First-principles data

## Hf$_{2}$TeSH$_{2}$Br$_{2}$ [Pm]
HSE06+D3 results
ΔH$_{mix}$ relative to HfSHBr (R3m) and HfTeHBr (R3m): 2.833 meV/atom